Computed values

HSE06 predicts that Y on Mo's site beside an adatom of H in free-standing monolayer 2H-MoS2 (remark: the same atoms are lower as another defect; the spin is unsure; may be a broken-symmetry spin state; such sites, shapes and spins missed their lab check) has a net spin moment (charge +1) of 1 μB and a net spin moment (charge 0) of 0.0 μB. HSE06+D3(BJ) predicts that an S vacancy near the interface of an amorphous SiO2 layer on a MoS2 monolayer (in monolayer MoS2, 1.5 Å from interface 1, coordinated by 3 Mo) (remark: one site in one model; a broken-symmetry spin state) has a net spin moment (charge state -1) of 1 μB, a shortest distance across the vacancy, Mo-Mo (charge state -1) of 3.09 Å and a largest Hirshfeld spin of one atom, on Mo (charge state -1) of 0.64 μB. RPBE-D3(0) on r²SCAN+rVV10 geometries predicts that one B atom interacting with a free-standing 1H-WS2 monolayer containing one V_S on its top face (relaxed site after arrival from above) has a net spin moment of 1 μB. HSE06 gives a Si dangling bond with three N back-bonds where B replaces the Si, near the Si3N4/Al0.25Ga0.75N interface on the polar faces (1.0 Å into amorphous Si3N4 from interface 2 (N face, (000-1), of Al0.25Ga0.75N)) (remark: one site in one model) a net spin moment (charge state 0) of 0.00 μB, a length of the B atom's shortest bond, to N (charge state 0) of 1.485 Å and an intrinsic atomic orbital (IAO) charge of the B atom (charge state 0) of 0.45 e.